Calculated properties

When HfV4C3 (P63/mmc) (+2% uniaxial strain along [0001]) is calculated with PET-MAD-S 1.6 (machine-learned potential), the energy relative to the unstrained cell is 4.277 meV/atom and the uniaxial stress, positive in tension is 6.066 GPa.
When In₃GaP₃Sb (Pmm2, #25) (under +1.12% shear between [001] and [100]) is calculated with WC, the energy relative to the unstrained cell is 0.391 meV/atom and the shear stress is 0.428 GPa.
We ran MACE-MPA-0 (machine-learned potential) on TaNb₃O₈ (C2/m, #12) (-2% axial strain in the [100] direction) and found that its energy relative to the unstrained cell is 1.899 meV/atom and its uniaxial stress, positive in tension is -2.378 GPa.
When cubic K₂SnCl₆ (-1% axial strain in the [111] direction) is calculated with DFT-r2SCAN, the energy relative to the unstrained cell is 0.322 meV/atom and the uniaxial stress, positive in tension is -0.278 GPa.